First-principles data

WNi14Ga in P4/mmm was studied in r²SCAN, where its site moments (W) equals -0.09 μB.
KLi2VCl6 in R-3 was studied in r2SCAN+U+rVV10, where its site moments (V) equals 1.75 μB.
Within r²SCAN, Zr3NbV8 in R3m is found to have a site moments (Nb) of -0.19 μB.
CePdZn in Pnma, no. 62 was studied in r²SCAN, where its site moments (Ce) equals 0.98 μB.
AgPuO(PO4) in C2/c, no. 15 was studied in r²SCAN, where its site moments (Pu) equals 3.51 μB.
Ra2UPuO6 in Fm-3m, no. 225 was studied in r2SCAN+U, where its site moments (U) equals 0.99 μB, its site moments (Pu) equals 4.26 μB and its site moments (O) equals -0.04 μB.
Y5Ge3S in P6_3/mcm, no. 193 was studied in r²SCAN, where its site moments (Ge) equals -0.04 μB.
Within r²SCAN, Y3VPt12 in P4/mmm, no. 123 is found to have a site moments (V) of 1.35 μB.